DFT results

Q: What does hybrid DFT (HSE06) give for Hf(Al)-V(O) in θ-Al₂O₃ (charge 0, spin 1/2, on the Al site with 6 O at a mean 1.93 Å and the O site with 3 Al at a mean 1.79 Å, about Cs symmetry, nucleus: O with 3 Al at 1.74 to 1.87 Å, 3.34 Å from the atom with the most spin, mean of 2 alike)?
A: The principal ¹⁷O hyperfine value (smallest in size) is -33.4 MHz, the principal ¹⁷O hyperfine value (middle in size) is -33.8 MHz, the principal ¹⁷O hyperfine value (largest in size) is -46.0 MHz and the core-polarization part of the isotropic ¹⁷O hyperfine coupling is 2.55 MHz.

Task: estimate the hybrid DFT (HSE06) result for Al(Hf)-Ta(Hf) in monoclinic HfO₂ (charge -1, spin 1/2, about C1 symmetry, nucleus: O with 1 Ta at 2.02 Å and 2 Hf at 2.09 to 2.12 Å, 2.02 Å from the atom with the most spin).
Answer: principal ¹⁷O hyperfine value (smallest in size) -2.13 MHz, principal ¹⁷O hyperfine value (middle in size) 5.97 MHz, principal ¹⁷O hyperfine value (largest in size) 7.82 MHz and core-polarization part of the isotropic ¹⁷O hyperfine coupling 0.42 MHz